1. α-cristobalite SiO2 (101) with silanol number α_OH = 4.9 nm⁻² (single silanols), C atom (in a molecule with no bond to the surface; bonded to H and 2 C; one of 2 alike) of intact adsorbed Pd(acac)2, coverage 0.61 per nm²: r²SCAN ΔSCF on r²SCAN+rVV10 geometries (remark: its lab check passed, but had no case like this) C 1s binding energy (referenced to the vacuum level of the adsorbate-free surface, calibrated to one measured line) 290.00 eV